PBE run on orthorhombic ScPdSn (space group #62) finished: net spin moment = 0.0 Bohr magnetons per atom
r2SCAN+rVV10 run on rhombohedral Li5BiI2 (space group #160) finished: net spin moment = 0.0 Bohr magnetons per atom
PBE run on orthorhombic NiSb2 (space group #58) finished: net spin moment = 0.0 Bohr magnetons per atom
r2SCAN+rVV10 run on Cs2AuSbCl6 (space group Fm-3m) finished: net spin moment = 0.0 Bohr magnetons per atom
r2SCAN run on orthorhombic Li2Rh3B2 (space group #55) finished: net spin moment = 0.0 Bohr magnetons per atom
r2SCAN+U+rVV10 run on rhombohedral MnTcI6 (space group #146) finished: net spin moment = 0.0 Bohr magnetons per atom
PBE run on rhombohedral CsGeBr3 (space group R3m) finished: net spin moment = 0.0 Bohr magnetons per atom
r2SCAN run on orthorhombic Rb2PtAs2 (space group #63) finished: net spin moment = 0.0 Bohr magnetons per atom